r2SCAN run on cubic calcium indate (CaIn2O4) (Fd-3m), electron trapped by its own lattice distortion (remark: no self-trapped carrier was found) finished: polaron binding energy = 0.00 eV
r2SCAN run on trigonal InScAg2O4 (P-3m1), self-trapped hole polaron (remark: no self-trapped carrier was found) finished: polaron binding energy = 0.00 eV
r2SCAN+rVV10 run on triclinic SbOF3 (P-1), self-trapped hole polaron finished: polaron binding energy = 1.46 eV, Et − Ev = 3.18 eV, energy cost of the lattice distortion = 1.72 eV, activation energy for hopping = 0.61 eV
r2SCAN+rVV10 run on monoclinic InSbSe (Cm), electron trapped by its own lattice distortion (remark: no self-trapped carrier was found) finished: polaron binding energy = 0.00 eV
r2SCAN run on monoclinic Ca4Si2O7F2 (P21/c), self-trapped hole polaron finished: polaron binding energy = 1.17 eV, Et − Ev = 2.74 eV, energy cost of the lattice distortion = 1.57 eV
r2SCAN+rVV10 run on orthorhombic lithium borohydride monoammoniate (Li(NH3)BH4) (Pnma), electron trapped by its own lattice distortion (remark: no self-trapped carrier was found) finished: polaron binding energy = 0.00 eV
r2SCAN run on monoclinic sodium silicide (NaSi) (C2/c), self-trapped hole polaron (remark: no self-trapped carrier was found) finished: polaron binding energy = 0.00 eV
r2SCAN run on orthorhombic Al4BaS7 (Pmn21), self-trapped hole polaron finished: polaron binding energy = 0.49 eV, Et − Ev = 1.19 eV, energy cost of the lattice distortion = 0.70 eV, activation energy for hopping = 0.21 eV
r2SCAN run on triclinic Ag10Si4O13 (P-1), self-trapped hole polaron finished: polaron binding energy = 0.35 eV, Et − Ev = 0.88 eV, energy cost of the lattice distortion = 0.53 eV
r2SCAN+rVV10 run on Hg3CdS4 (Pmn21), self-trapped electron (remark: no self-trapped carrier was found) finished: polaron binding energy = 0.00 eV
r2SCAN run on monoclinic lead sesquioxide (Pb2O3) (P21/c), electron trapped by its own lattice distortion finished: polaron binding energy = 0.02 eV, trap level below the conduction band edge = 0.77 eV, energy cost of the lattice distortion = 0.75 eV
r2SCAN run on clinopyroxene magnesium metagermanate (C2/c), self-trapped hole polaron finished: polaron binding energy = 0.70 eV, Et − Ev = 2.00 eV, energy cost of the lattice distortion = 1.30 eV